First-principles data

formula, symmetry, functional, result
Co2 Fe1 Pt1, "I-4m2, no. 119", r2SCAN meta-GGA, wavelength of the dip in reflectivity 430 nm; reflectance at the dip minimum 59 %
Ni5 Rh4 Ru1, "C2/m, no. 12", r2SCAN meta-GGA, net magnetization 0.74 μ_B/atom
Mo2 Ti3, "R-3m, no. 166", r2SCAN meta-GGA, shear modulus 59.0 GPa; Young's modulus 158 GPa; Poisson's coefficient ν 0.33; mass density 6.87 g/cc; bulk modulus 159 GPa; universal elastic anisotropy (A_U) 0.42
In4 Mn1 Se8 Sn1, "R3m, no. 160", r²SCAN+rVV10, nearest-neighbour In–Se distance 2.63 angstrom; nearest-neighbour Mn–Se distance 2.66 angstrom; nearest-neighbour Sn–Se distance 2.71 angstrom
Zr5Si4, P63/mcm, r2SCAN meta-GGA, ε_1 at 633 nm 5.8; ε_2 at 633 nm 21
Ni3 Pd1 Sn4 Sr2, "P-4m2, no. 115", r2SCAN meta-GGA, 4d-projected local density of states at the Fermi level per eV per strontium atom 0.46; 3d-projected local density of states at the Fermi level per eV per nickel atom 0.59; 4d-projected local density of states at the Fermi level per eV per palladium atom 0.27; 5s-projected local density of states at the Fermi level per eV per tin atom 0.040; 5p-projected local density of states at the Fermi level per eV per tin atom 0.49
La6NiRu2Cl3, C2/m, r²SCAN+rVV10, ratio of absorption cross-section to particle volume for a small sphere suspended in water at wavelengths of 400 to 700 nm 13 μm²/μm³; ratio of absorption cross-section to particle volume for a small sphere suspended in water at wavelengths of 700 to 1350 nm 7.2 μm²/μm³
B2 Ga3 Ru4, "P4/mmm, no. 123", r2SCAN meta-GGA, reflectance at a wavelength of 450 nm 45 %; reflectance at a wavelength of 550 nm 42 %; reflectance at a wavelength of 633 nm 46 %; reflectance at a wavelength of 650 nm 47 %
As1 K2 Rb4 Sb1, "P-6m2, no. 187", r²SCAN+rVV10, n-type DOS effective mass 0.16 m_0; N_c at 300 K 1.6e+18 cm^-3; ΔE to next CB 2.09 eV; hole eff. mass 3.0 m_0; density of states effective mass of holes 7.3 m_0; effective density of states at the valence band edge at 300 K 5e+20 cm^-3
Y3MgRh2, P4/mmm, r2SCAN meta-GGA, volume per atom 22.6 Å3/atom
Rb3AgCr2O8, P-3m1, r2SCAN meta-GGA, formation energy -1.91 eV per atom
Cs2 K1 Np1 O5, "Immm, no. 71", r2SCAN meta-GGA, energy offset between the first and second valence bands 0.07 eV